According to PBEsol, the (001) surface of Hf2PtGa2 (C2/m) (8.6 Å film) has a work function of 4.04 eV.
At the r²SCAN level, TaNb3C5 (Cm) shows an average distance from Ta to its 6 nearest neighbors of 2.204 angstrom and an average distance from Nb to its 6 nearest neighbors of 2.212 angstrom.
According to HSE06, the (100) surface of CsRbBi2S4 (C2) (19.6 Å film) (remark: doubtful: it includes the strain energy of another functional's geometry) has a surface energy of 0.20 J/m2.
At the PBEsol level, MgRuRhSi (F-43m) shows a heat of formation of -0.61 eV atom⁻¹.
At the PBEsol level, hydrogen on the oxygen site (1-fold site) in tetragonal PbTiO3 (P4mm) (substituted fraction x = 1/18) shows a substitutional energy of 4.25 eV.
According to r²SCAN, a (100)-oriented slab of Mo2CoB2 (~11 Å thick, outermost Co replaced by Fe) (remark: doubtful) has a work function of 4.49 eV.
At the optB88-vdW level, TaTi2WMo2 (P4/mmm) shows an atomic volume of 16.2 A^3/atom.
At the HSE06 level, the (010) face of TiW2NbO8 (Cmm2) (film thickness 3.4 Å) (remark: doubtful: it includes the strain energy of another functional's geometry) shows a surface energy of 1.16 J/m2.
At the PBEsol level, a neutral iron-on-tin antisite defect in FeZnSnO4 (Imma) (28 atoms per supercell) shows a DOS near EF (about ±0.4 eV) of 0.318 states/eV per atom, a near-EF spin polarization of -89.59 %, a total spin moment per cell of 22.02 Bohr magnetons and a max. atomic spin moment ms of 3.691 Bohr magnetons.
According to vdW-DF-cx, a 2D slab of Bi2Sb2S3Te3 (P2/m) (2-layer slab) has a VBM depth below vacuum of 5.13 eV.
According to HSE06, a neutral H interstitial in IrNi2Ge (P4/mmm) (32-atom cell) has a DOS near EF (about ±0.4 eV) of 0.428 states/eV per atom.
According to SevenNet-0 (machine-learned potential), PtAg4Cu3 (Pmmm) has an atomic volume of 15.5 A^3/atom.
At the PBEsol level, Cd substituting for Ga (5-fold site) in PuGa6 (P4/nbm) (1 in 24) (remark: not the ground state) shows a unit-cell edge length a of 5.868 angstrom, a c of 7.636 angstrom, a mean distance between the dopant and its 5 nearest neighbours of 2.634 angstrom and a relative change in mean atomic volume of 1.423 %.
According to AM05, a neutral nickel-on-copper antisite defect in Ru2Ni3CuAl6 (P4mm) (48 atoms per supercell) has a DOS near EF (about ±0.4 eV) of 0.455 states/eV per atom.
At the HSE06 level, barium on the potassium site in K3B6O10Cl (R3m) (substituted fraction x = 1/9) shows a computed maximum bandgap in the neighbourhood of the Fermi energy of 4.814 eV, a computed E_gap (HOMO-LUMO) of 1.997 eV, a total spin moment per cell of 1 Bohr magnetons and a max. atomic spin moment ms of 0.113 Bohr magnetons.
At the r²SCAN+SOC level, Zr15C10N2O3 (Cm) (close dopant pair) (remark: doubtful: it includes the strain energy of another functional's geometry) shows a defect–defect interaction energy (negative if attractive) of 0.082 eV.